{"compound": "the reaction SiH3CH3* → CH3* + SiH3* on Co/Si-terminated CoSi(100) precovered with 8.5 Cl per nm²", "system": "1.17 nm² cell", "method": "r2SCAN+rVV10//rev-vdW-DF2", "remark": "not checked against measurements; the surface itself rearranges; the slab's lower magnetic state isn't used", "reaction energy with each species adsorbed separately [eV]": 1.22}
{"compound": "surface reaction CH2CHCH_ads → CH2CH_ads + CH_ads at the N/Ti-terminated (100) surface of TiN", "method": "optB88-vdW//rev-vdW-DF2", "remark": "not checked against measurements", "reaction energy with each species adsorbed separately [eV]": 1.20}
{"compound": "H-containing amorphous SiBCN (8 at.% H, simulated as Si28B24N54C8H10)", "system": "reaction B-N + HBr → B-Br + H-N of one molecule with one B-N bond, one representative bond, d(B–N) = 1.44 Å, attacked B bound to 2 N + 1 C, leaving N to 1 H + 2 B, angles to the bond at N = 104°, 114°", "method": "r2SCAN+rVV10", "remark": "this method missed its lab check on reaction energies; the glass is a bond-switching model; this glass's gap and easiest reactions may be those of defects; the molecule splits at another bond first", "ΔE_rxn (vs. free molecule + empty glass, negative = favourable) [eV]": -0.69}
{"compound": "Ta3N5 glass", "system": "reaction Ta-N + HCl → Ta-Cl + H-N of one molecule with one Ta-N bond, 3 typical bonds, averaged", "method": "PBE0-D3(BJ) on r2SCAN+rVV10 geometries", "remark": "the same calculation in r2SCAN+rVV10 missed its lab check on reaction energies; a learned potential made the glass; the search is unsure in glasses with a metal; many such bonds gave no path; at some sites the attacked bond doesn't fully break", "ΔE_rxn (vs. free molecule + empty glass, negative = favourable) [eV]": 1.12}
{"compound": "InGaZnO4 glass", "system": "reaction Ga-O + H2O → Ga-OH + H-O of one molecule with one Ga-O bond, representative Ga–O bond of 1.87 Å, attacked Ga 5-coordinated by O, leaving O bonded to 1 Ga, 2 Zn and 1 In at 103°, 106° and 131° to the bond", "method": "rev-vdW-DF2 on r2SCAN+rVV10 geometries", "remark": "the same calculation in r2SCAN+rVV10 missed its lab check on reaction energies; a learned potential made the glass; other bonds change too; the search is unsure in glasses with a metal; the attacked bond doesn't fully break", "ΔE_rxn (vs. free molecule + empty glass, negative = favourable) [eV]": 0.41}
{"compound": "the reaction CH3CH2OH* → CH3CH2O* + H* on Rh(111) precovered with 3.0 PF3 per nm²", "system": "1.01 nm² cell", "method": "r2SCAN+rVV10//rev-vdW-DF2", "remark": "not checked against measurements; the slab's lower magnetic state isn't used", "reaction energy with each species adsorbed separately [eV]": -0.28}
{"compound": "reaction Hf(CH3O)(MeCp)2(NH)* → Hf(CH3O)(MeCp)2* + NH* on Hf/N-terminated HfN(100)", "method": "RPBE//rev-vdW-DF2", "remark": "this method puts whole depositions too far uphill", "reaction energy with each species adsorbed separately [eV]": 0.86}
{"compound": "decomposition of chemisorbed or physisorbed CH2CC to surface-bound CHCC and H on Si/Ti-terminated Ti5Si3(0001)", "method": "RPBE//rev-vdW-DF2", "remark": "not checked against measurements; the program warned about an electronic state", "reaction energy with each species adsorbed separately [eV]": -0.96}